triclinic BaAg2GaF8 (space group P-1)
functional: DFT-r2SCAN
hydrostatic pressure coefficient of the energy gap: 34.2 meV/GPa
computed derivative of the band gap with respect to ln V: -1.32 eV
computed rate of change of the minimum vertical gap with the natural logarithm of volume: -1.02 eV
log-log slope of magnetic moment versus volume: -0.07
bulk modulus (K): 38.5 GPa

trigonal KCe2I6 (space group P-31m)
functional: r2SCAN+U
mn* parallel to the (001) plane: 18 mₑ

tetragonal Co2FeSi (space group P4/mmm)
functional: DFT-r2SCAN
maximum ρλ over the transport axes: 14.6 ×10⁻¹⁶ Ω m²
transport spin polarization: 86 %

triclinic SrGa2(P2O7)2 (space group P-1)
functional: r2SCAN shifted to the HSE06 gap
direct absorption onset at α = 1 μm⁻¹: 7.47 eV
computed offset of the absorption onset above the band gap: 0.75 eV
direct absorption onset at α = 10 μm⁻¹: 8.31 eV
coefficient of direct absorption for 589 nm light: 0.00 per μm
ideal PCE at 0.5 μm absorber thickness (direct transitions only): 0.0 %

orthorhombic SrCuPuSe3 (space group Cmcm)
functional: r2SCAN+rVV10
conduction-band effective mass along c: 2.6 mₑ
effective mass of electrons along the crystallographic a axis: 9.9 mₑ

rhombohedral In2Ga17 (space group R-3m)
functional: DFT-r2SCAN
L*: 95
a* value: 0.00
b* value: 0.00
C* value in CIELAB color space: 0.00

cubic LuIrZn4 (space group F-43m)
functional: DFT-r2SCAN
⟨V_Bader⟩(Lu): 13.3 Å³
⟨V_Bader⟩(Ir): 23.4 Å³
⟨V_Bader⟩(Zn): 13.0 Å³

monoclinic InTeCl (space group P2_1/c)
functional: r2SCAN+rVV10
average QTAIM charge of In: 1.07 e
average QTAIM charge of Te: -0.42 e
average QTAIM charge of Cl: -0.65 e